DFT results

C4NbSc2U in P2/m by r2SCAN → Vzz at the Nb nucleus -6.70 ×10²¹ V/m², ηQ(Nb) 0.29, Nb quadrupolar coupling constant CQ (absolute value) 51.8 MHz, highest Nb NQR frequency 8.58 MHz
K2NaNpF6 in P21/c, 237Np Mössbauer spectrum by r2SCAN → chemical isomer shift of neptunium with respect to NpAl2 34 mm/s
La3O6Sn in R-3 by r2SCAN → m* of holes parallel to the (001) plane 11 m_e, hole effective mass along c 10 m_e
Ba3Np2O9Pu in P-3m1 by r2SCAN+U → heat of formation -3.4 eV per atom
F6ReTl in R-3m by r2SCAN shifted to the HSE06 gap → refractive index n (λ → ∞) 1.69, electronic contribution to the dielectric constant 2.86, refractive index at 589 nm 1.03, long-wavelength Δn 0.009, birefringence at 589 nm 0.602, absorption threshold for vertical transitions at α = 1 μm⁻¹ 1.97 eV
Cu2SnTi in P4/mmm by r2SCAN → worst-axis ρ0λ 29.8 ×10⁻¹⁶ Ω m²
CaO12Sr4Ta3 in Im-3m by r2SCAN → unscreened free-carrier plasma energy ħω_p 2.27 eV, first (lowest) plasmon energy 1.12 eV, width of the transparent window on the high-energy side of the plasmon 3.77 eV, percentage of solar radiation absorbed by an opaque slab 80 %, visible light transmission (VLT) through a 10 nm film 95 %, mean imaginary part of the interband dielectric function from 800 to 2500 nm 0.07
BaNbS3 in Pm-3m by r2SCAN → ε″ (interband, 3 eV) 13, ε″ (interband, 5 eV) 4.4
CdScSn in Cmmm by r2SCAN → width of the hyperbolic region 0.00 eV, mean imaginary part of the interband dielectric function from 800 to 2500 nm 34
Ge2Y in Cmmm by r2SCAN → heat of formation -0.6 eV per atom
Y4ZnGa3 in Imm2 by r2SCAN → elastic constant C11 95.1 GPa, elastic constant C12 59.6 GPa, elastic constant C13 43.6 GPa, elastic constant C22 116 GPa, elastic constant C23 37.2 GPa, elastic constant C33 136 GPa
La2CuRhO6 in P-1 by r2SCAN+U → density of states at the Fermi energy 0.14 per eV per atom
La2Zn15In2 in R-3m by r2SCAN → Bader volume averaged over La sites 22.4 Å^3, Bader volume averaged over Zn sites 16.1 Å^3, Bader volume averaged over In sites 20.5 Å^3
CuSc4Zr in P4/mmm by r2SCAN → density of states at the Fermi energy 1.21 per eV per atom
MnPd3Pt4 in C2/m by r2SCAN → shortest Mn–Pt distance 2.73 angstrom, shortest Pd–Pt distance 2.74 angstrom, nearest-neighbour Pd–Pd distance 2.75 angstrom, nearest-neighbour Pt–Pt distance 2.75 angstrom
Ag4NbZn5 in P4/mmm by r2SCAN → density of states at the Fermi energy 0.30 per eV per atom